DFT results

Task: estimate the an independent-particle absorption spectrum (r2SCAN+rVV10, shifted to HSE06's gap) result for InAlSeS2 (P6_1).
Answer: maximum theoretical power conversion efficiency (PCE) of a solar absorber layer 30 nm thick 1.04 %, calculated optical absorption edge minus bandgap 0.24 eV, optical birefringence at 589 nm 0.006 and index of refraction at 589 nm 2.53

Task: estimate the an independent-particle absorption spectrum (r2SCAN, shifted to G0W0's gap) result for Cd4BeSe5 (I-4).
Answer: maximum theoretical power conversion efficiency (PCE) of a solar absorber layer 30 nm thick 4.54 %, calculated optical absorption edge minus bandgap 0.03 eV, optical birefringence at 589 nm 0.008 and index of refraction at 589 nm 2.64

Task: estimate the an independent-particle absorption spectrum (r2SCAN+rVV10, shifted to HSE06's gap) result for HgIn4P4S (R3m).
Answer: maximum theoretical power conversion efficiency (PCE) of a solar absorber layer 30 nm thick 8.5 %, calculated optical absorption edge minus bandgap 0.08 eV, optical birefringence at 589 nm 0.110 and index of refraction at 589 nm 3.28